Crystal & Symmetry & Functional & Mean-field Néel temperature T_N from linear-response theory [K] \\
\hline
β-FeSe & P4/nmm & r2SCAN linear response, mean field & 481 \\
SrFe2Se4 & I4/m & r2SCAN linear response, mean field & 1732 \\